DFT results

With RPBE//rev-vdW-DF2, we obtain for the surface reaction HCOOH(ads) → HCO(ads) + OH(ads) on CO-covered Ru(10-15) (8.9 CO per nm²) (1.35 nm² surface supercell) (remark: the layer rearranges into a higher form than its reference, and a lower one may exist; the barrier may be too high, as the path starts above the reactants' lowest state; the search may have missed a lower arrangement of the layer) a reverse activation barrier from the separately adsorbed products of 1.18 eV.
With RPBE//rev-vdW-DF2, we obtain for *CH₃CH₂I → *CH₂CH₂I + *H on Mo(110) predosed with chlorine to 8.9 atoms nm⁻² (1.12 nm² surface supercell) (remark: the layer rearranges into a higher form than its reference, and a lower one may exist; the barrier may be too high, as the path starts above the reactants' lowest state) a reverse activation barrier from the separately adsorbed products of 0.30 eV.